- Sb in place of Ge or Si at the interface of Ge on Si0.25Ge0.75(001), 1.59×10¹⁴ per cm²: HSE06 (remark: the alloy is an ordered stand-in) interfacial segregation energy relative to bulk Si0.25Ge0.75 0.01 eV, interfacial segregation energy (Ge bulk reference) -0.03 eV, partitioning energy (bulk Ge minus bulk Si0.25Ge0.75) 0.04 eV
- CoAl(110) on WSi2(001) (molybdenum disilicide structure): r2SCAN+rVV10 work of separation 3.76 J/m2, work of adhesion (capped at twice the metal surface energy) 3.76 J/m2, equilibrium wetting angle θ_eq 66 degrees, interfacial distance 1.84 Å
- Pt(111) bonded to rock salt-structured LiF(110): r2SCAN+rVV10 (remark: this method failed a lab check: a work of adhesion's change between two substrates) work of separation 0.59 J/m2, work of adhesion (capped at twice the metal surface energy) 0.59 J/m2, equilibrium wetting angle θ_eq 136 degrees
- CoSi2(111)–SnSe monolayer interface: r2SCAN+rVV10 with HSE06 band edges (remark: the sheet didn't stay whole; this method failed a lab check: a barrier's change between two contacts, against spectra) electron Schottky barrier 1.008 eV, hole Schottky barrier 0.537 eV
- Ta2B(211) [I4/mcm]/P(010) [Cmce]: r2SCAN+rVV10 with HSE06 band edges (remark: this method failed a lab check: a barrier's change between two metals on one substrate) electron Schottky barrier 0.36 eV, hole Schottky barrier 0.04 eV
- ZrSi2/CdZnTe2(110): r2SCAN with HSE06 band edges (remark: this method failed a lab check: a barrier's change between two contacts on one III–V crystal; this method failed a lab check: a barrier's change between two nitrides or other such compounds on Si or Ge) electron Schottky barrier 0.60 eV, hole Schottky barrier 0.88 eV
- crystalline HfVN2 on amorphous HfO2 with 2 O/nm² between them: r²SCAN (remark: a learned potential made the glass) work function of the separated electrode 4.579 eV, work of adhesion W_ad for rigid separation 3.708 J/m2
- TaPd3/Ge(111): r²SCAN interface energy 0.38 J/m2
- amorphous Si2Tm2O7/4H-SiC stack: r2SCAN with hybrid band edges (remark: a learned potential made the glass; this method failed a lab check: barrier for electrons; 4f levels left out) CBO (Si2Tm2O7 minus 4H-SiC) 1.522 eV
- TaSb2(20-1) [C2/m]/SrSe(100) [Fm-3m] junction: r2SCAN+rVV10 (remark: this method failed a lab check: work of separation) work of separation 0.44 J/m2
- TiNi2Ga/Si(111): r²SCAN interface energy -1.09 J/m2
- Si→S substitution at the TiSi(010)/Si(110) junction interface, 1.59·10¹⁴ at./cm²: r²SCAN (remark: the contact is strongly strained; an idealized interface; this method failed its lab check) interfacial segregation energy (Si bulk reference) -2.40 eV, interfacial segregation energy relative to bulk TiSi -0.95 eV, solute partitioning energy from silicon into TiSi -1.45 eV
- Ga2AsP(100) [P-4m2] [zincblende (110)]/GaAs(110) [F-43m] interface: r2SCAN+rVV10 with HSE06 band edges (remark: not checked against measurements) valence band offset ΔE_v (positive if lower in GaAs) -0.22 eV, conduction band offset ΔE_c (positive if lower in GaAs) 0.23 eV
- CaZr0.75Ti0.25O3/YScO3 on CaZr0.75Ti0.25O3(001): a dielectric-dependent hybrid + SOC valence band offset ΔE_v (positive if lower in YScO3) -0.363 eV, calculated E_g(CaZr0.75Ti0.25O3) 4.994 eV, calculated E_g(YScO3) 6.642 eV
- NiSi(001) [Pnma]/Y2MoO6(110) [C2/c] junction: r2SCAN+rVV10 (remark: this method failed a lab check: work of separation) work of separation 1.02 J/m2
- V2AlC(0001) [P63/mmc]/BiAlO3(11-20) [R3c] junction: r2SCAN+rVV10 shortest interfacial contact distance 1.96 Å, interface dipole 1.19 eV
- SrHfxTi1−xO3 (x = 0.75)–SrSnxGe1−xO3 (x = 0.5) heterointerface grown on SrHf0.75Ti0.25O3(001): a dielectric-dependent hybrid + SOC (remark: this method failed a lab check: barrier for electrons) conduction band offset ΔE_c (positive if lower in SrHf0.75Ti0.25O3) -1.629 eV
- TaSe2–h-BN monolayer interface: r2SCAN+rVV10 with HSE06 band edges electron Schottky barrier 4.425 eV, hole Schottky barrier 1.196 eV
- SiO2(amorphous)/HfO2(largely crystalline) with a layer of 75% Mo–25% Gd mixed oxide: r²SCAN (remark: a learned potential made the glass) change in threshold voltage -0.372 V, additional thickness 4.042 Å, per-cation energy referenced to the corresponding crystalline oxide -0.247 eV
- Sb2Se3(100) [Pnma]/AlAs(110) [F-43m] junction: r2SCAN+rVV10 work of separation 0.43 J/m2, shortest interfacial contact distance 2.54 Å, interface dipole -0.72 eV
- NbAu2(10-11) [P6/mmm]/ZnSb2O6(100) [P42/mnm] junction: r2SCAN+rVV10 shortest interfacial contact distance 1.75 Å, interface dipole -1.27 eV
- Cr2O3(0001) [R-3c]/BaMg2Sb2(0001) [P-3m1] junction: r2SCAN+rVV10 work of separation 1.68 J/m2, shortest interfacial contact distance 2.16 Å, interface dipole -0.77 eV
- TiSi2/ZnSe(001): r2SCAN with HSE06 band edges (remark: this method failed a lab check: a barrier's change between two contacts on one III–V crystal; this method failed a lab check: a barrier's change between two nitrides or other such compounds on Si or Ge) electron Schottky barrier 0.80 eV, hole Schottky barrier 1.49 eV
- W on BAs(110): r2SCAN with HSE06 band edges (remark: this method failed a lab check: a barrier's change between two contacts on one III–V crystal; this method failed a lab check: a barrier's change between two nitrides or other such compounds on Si or Ge) electron Schottky barrier 1.33 eV, hole Schottky barrier 0.43 eV